Simulation summary

compound & case & method & remark & Zn 2p3/2 BE shift from the substrate signal [eV] \\
\hline
hydroxylated wurtzite ZnO(0001), with 5.6 bridging OH per nm² & surface Zn atom (bonded to 3 O, and to O of the adsorbate; 1.4 Å below the adsorbate-free surface's top heavy atom) beside intact adsorbed iPrOH, coverage 0.92 per nm² & PBEsol ΔSCF on r2SCAN+rVV10 geometries & the slab has an unscreened polarization field; the slab's own field lowers the top's lines by roughly 0.2 eV against the substrate's; at best metastable, as a reacted form is lower; a bond of the surface opens & 0.10 \\